We ran PBEsol on orthorhombic K3GaWN4 [Pnna] and found that its modulus of elasticity in shear is 20 GPa and its Young's modulus of elasticity is 51 GPa.
When a (0001) slab of rhombohedral NiSi3 [R-3m] (spin-restricted) is calculated with r²SCAN, the surface energy γ is 1.37 J m⁻².